Calculated properties

* In1 Ru1 Sc1 (Cmcm): r²SCAN ε$_2$ at 0.5 eV excluding the intraband (Drude) term 39, ε$_2$ at 0.75 eV excluding the intraband (Drude) term 39, ε$_2$ at 1 eV excluding the intraband (Drude) term 32, ε$_2$ at 1.25 eV excluding the intraband (Drude) term 33, ε$_2$ at 1.5 eV excluding the intraband (Drude) term 24, ε$_2$ at 2 eV excluding the intraband (Drude) term 22